Calculated properties

Q: What does rigid-ion Morse (force field) give for Mg<sub>6</sub>ZrO<sub>8</sub> (No. 225)?
A: The longitudinal speed of sound in a polycrystal is 7.804 km/s, the transverse speed of sound in a polycrystal is 4.422 km/s and the elastic Debye temperature is 661.0 K.

Task: estimate the PBEsol result for SrMgInAl<sub>2</sub> (No. 44).
Answer: longitudinal speed of sound in a polycrystal 4.942 km/s, transverse speed of sound in a polycrystal 2.979 km/s and elastic Debye temperature 338.6 K